Simulation summary

r²SCAN+rVV10 run on α-cristobalite SiO2(101) surface with 4.9 single silanol groups per nm², band of the bend of OH bonded to Si (mixed with the Si-O stretch of OH bonded to Si; motion of the slab's own bonds; one mode per cell) at the reacting site before the step B-O-H* + Hf(NMe2)4 → B-O-Hf(NMe2)3* + HNMe2 (earlier: BCl3 binds at O-H and loses Cl as HCl, then H2O replaces the grafted group's Cl with OH, releasing HCl (twice)), 1.6 nm² surface cell (remark: not checked against measurements) finished: IR band intensity per simulation cell (electric field along the surface normal) = 34 km/mol